Simulation summary

According to DFT-PBEsol, Ni incorporated on the Cu sublattice (site 2 of 3) in MnPd<sub>4</sub>Cu<sub>3</sub> (P4/mmm) (1 in 12) (remark: not the ground state) has a substitution energy E<sub>sub</sub> of 0.49 eV. According to r2SCAN+SOC, N incorporated on the C sublattice in Y<sub>2</sub>CS (P6<sub>3</sub>/mmc) (1 in 8) has a substitution energy E<sub>sub</sub> of -2.62 eV. According to hybrid DFT (HSE06), Bi incorporated on the S sublattice (site 7 of 7) in W<sub>3</sub>SnS<sub>7</sub>Se (P3m1) (1 in 21) (remark: doubtful: it includes the strain energy of another functional's geometry) has a substitution energy E<sub>sub</sub> of 2.88 eV. According to DFT (r2SCAN), Al substituting for Sn (site 1 of 2) in Mn2FeSn3 (Cmmm) (1 in 18) has a substitution energy E<sub>sub</sub> of 0.11 eV. At the DFT-PBEsol level, As incorporated on the Ge sublattice in Y<sub>8</sub>GaGe<sub>3</sub>Te<sub>4</sub> (R-3m) (1 in 6) shows a substitution energy E<sub>sub</sub> of -1.55 eV. At the DFT (r2SCAN) level, S incorporated on the Br sublattice (4-fold site) in Cs<sub>2</sub>Li<sub>3</sub>Br<sub>5</sub> (C2/m) (1 in 15) shows a substitution energy E<sub>sub</sub> of 2.78 eV. According to hybrid DFT (HSE06), Re incorporated on the Cr sublattice (12-fold site) in Cr<sub>23</sub>C<sub>6</sub> (Fm-3m) (1 in 23) has a substitution energy E<sub>sub</sub> of -0.44 eV. At the DFT-PBEsol level, In incorporated on the Tl sublattice in TlCuPSe<sub>3</sub> (P2<sub>1</sub>/c) (1 in 8) shows a substitution energy E<sub>sub</sub> of 0.28 eV. At the DFT (r2SCAN) level, Zn substituting for Co (next to 8 Co and 4 Pd) in Co5Pd3 (I4/mmm) (1 in 20) (remark: doubtful: it includes the strain energy of another functional's geometry) shows a substitution energy E<sub>sub</sub> of -0.40 eV. At the DFT (r2SCAN) level, In incorporated on the As sublattice in Cu<sub>3</sub>AsS<sub>4</sub> (P-43m) (1 in 4) shows a substitution energy E<sub>sub</sub> of -1.69 eV. According to MACE-MPA-0 (machine-learned potential), Ni incorporated on the Cr sublattice (site 2 of 3) in Cr<sub>5</sub>B<sub>6</sub> (Cmmm) (1 in 20) has a substitution energy E<sub>sub</sub> of 1.27 eV. At the vdW-DF-cx level, Ni substituting for Sb (3-fold site) in Sb2AsS2 (C2/m) (1 in 12) (remark: doubtful: it includes the strain energy of another functional's geometry) shows a substitution energy E<sub>sub</sub> of 1.71 eV. At the r2SCAN+SOC level, Sn substituting for Sb (next to 1 Ga and 3 In) in In2Ga4AlSb7 (Imm2) (1 in 14) (remark: doubtful: it includes the strain energy of another functional's geometry) shows a substitution energy E<sub>sub</sub> of 0.78 eV. According to r2SCAN+D3(BJ), In substituting for Ga in GaAl5 (P-6m2) (1 in 4) has a substitution energy E<sub>sub</sub> of 0.54 eV. According to r2SCAN+rVV10, Co incorporated on the Al sublattice in lithium aluminum telluride (LiAlTe<sub>2</sub>) (I-42d) (1 in 10) has a substitution energy E<sub>sub</sub> of 2.45 eV. According to DFT (r2SCAN), Zr incorporated on the Ba sublattice in cubic perovskite BaFeO<sub>3</sub> (1 in 8) (remark: doubtful: it includes the strain energy of another functional's geometry) has a substitution energy E<sub>sub</sub> of -1.88 eV.